Computed values

hydroxylated m-HfO2(-111) with 2.3 terminal and 2.3 bridging OH per nm², reaction O-H* + O-InMe2* → (O)2InMe* + CH4 (later ligand exchange; following O-H* + InMe3 → O-InMe2* + CH4; the grafted In is bonded to one O and one OH of the surface), A_cell = 1.31 nm²
functional: r²SCAN+rVV10
remark: charges from the smooth valence density
net charge on the reacting O atom from Bader analysis of the transition state: -1.24 e
net charge on the reacting H atom from Bader analysis of the transition state: 0.43 e
net charge on the reacting In atom from Bader analysis of the transition state: 1.55 e
net charge on the reacting C atom from Bader analysis of the transition state: -0.39 e

hydroxylated α-Al2O3(0001), with 15.3 bridging OH per nm², reaction O-H* + Ni(iPr-amd)2 → O-Ni(iPr-amd)* + HiPr-amd (first ligand exchange; iPr-amd = N,N'-diisopropylacetamidinato), 1.37 nm² cell
functional: r²SCAN+rVV10
remark: crowded by its periodic images
qB(reacting O, TS): -1.56 e
qB(reacting H, TS): 0.57 e
qB(reacting Ni, TS): 1.23 e